First-principles data

optB88-vdW run on A15 Nb3Ir (remark: doubtful: it includes the strain energy of another functional's geometry) finished: enthalpy of formation = -0.41 eV per atom
DFT (PBE) run on Ta3Mn2C (space group P4132) finished: cell volume per atom = 14.3 Å³ per atom
DFT (PBEsol) run on ruthenium(III) oxide (space group #167) finished: enthalpy of formation = -0.83 eV per atom
DFT (PBE) run on CoAuSi4 (cobalt gold silicide) (space group #166) finished: cell volume per atom = 15.3 Å³ per atom
DFT (PBE) run on KRbCd2O3 (potassium rubidium cadmium oxide) (space group #166) finished: cell volume per atom = 29.9 Å³ per atom
r2SCAN meta-GGA run on cubic perovskite cesium cadmium fluoride (space group #221) finished: calculated direct gap E_g,dir = 5.358 eV
r2SCAN meta-GGA run on VPtSi (space group F-43m) finished: density of states N(E) averaged over approximately E_F ± 0.2 eV = 0.648 states/eV per atom, average v_F = 1.897 10⁵ m/s, degree of spin polarisation around E_F = 100 %, highest spin moment of any atom = 1.128 μ_B
DFT (PBEsol) run on quartz (silica) (space group #154), -2% [0001] uniaxial strain finished: avg. transverse strain ε_T = 0.286 %